Computed values

Within r2SCAN, Fe2Ni3Pt3 (Pmmm) is found to have an electric field gradient (EFG) V$_{zz}$ at iron nuclei of 2.01 ×10²¹ V/m² and an asymmetry parameter of the electric field gradient at Fe of 0.93. monoclinic potassium silver chromium oxide KAgCrO$_{4}$ (No. 11) was studied in r2SCAN, where its electric field gradient (EFG) V$_{zz}$ at chromium nuclei equals -0.81 ×10²¹ V/m², its asymmetry parameter of the electric field gradient at Cr equals 0.48, its Cr NQCC (absolute value) equals 2.95 MHz and its max. NQR freq. (Cr) equals 1.53 MHz. hexagonal SrSc$_{5}$Al$_{3}$ intermetallic (No. 193) was studied in r2SCAN, where its electric field gradient (EFG) V$_{zz}$ at strontium nuclei equals 7.26 ×10²¹ V/m², its asymmetry parameter of the electric field gradient at Sr equals 0.00, its Sr NQCC (absolute value) equals 53.5 MHz, its max. NQR freq. (Sr) equals 8.92 MHz, its electric field gradient (EFG) V$_{zz}$ at aluminum nuclei equals -1.10 ×10²¹ V/m² and its asymmetry parameter of the electric field gradient at Al equals 0.77. cubic Pr$_{3}$Au$_{3}$Bi$_{4}$ intermetallic (No. 220) was studied in r²SCAN+rVV10, where its electric field gradient (EFG) V$_{zz}$ at bismuth nuclei equals -47.1 ×10²¹ V/m², its asymmetry parameter of the electric field gradient at Bi equals 0.00, its Bi NQCC (absolute value) equals 480 MHz and its max. NQR freq. (Bi) equals 80.1 MHz.